{"compound": "rhombohedral LaAlO3", "space_group": "R-3c", "system": "Hf on Al's site next to a vacancy of La, charge -2", "method": "r²SCAN", "Bader charge of La (one atom 5.6 Å from the defect's centre) [e]": 2.13}